DFT results

Formula & Symmetry & Case & Theory & Conduction-band effective mass [m₀] \\
\hline
In$_{2}$H$_{2}$I$_{3}$Br & Fmm2, No. 42 & - & LDA & 0.26 \\
B$_{6}$P & R$\bar{3}$m, No. 166 & under an applied pressure of 15 GPa & GGA-PBEsol & 0.37 \\
LaScSe2O2 & Aea2 & - & HSE & 0.42 \\
MgGeN$_{2}$ & I$\bar{4}$2d, No. 122 & - & r²SCAN & 0.25 \\